First-principles data

Q: What does TASK on r2SCAN geometries give for 4H-SiC (P63mc) with N on 2.08% of the Si sites (1.0×10²¹ cm⁻³) (periodic array of neutral dopants, site beside 4 C (hexagonal), at the undoped r2SCAN lattice, site symmetry 3m, no spin-orbit coupling) (remark: not checked against measurements; another form is close in energy, and other methods may prefer it)?
A: The computed mean energy of the majority-spin N p level in the gap (above the valence band edge) is 1.10 eV, the computed bottom of the majority-spin N p level in the gap (above the valence band edge) is 1.09 eV, the computed top of the majority-spin N p level in the gap (above the valence band edge) is 1.11 eV, the occupied fraction of the majority-spin N p-derived defect level in the energy gap is 100 % and the share on N of the majority-spin N p level in the gap is 34 %.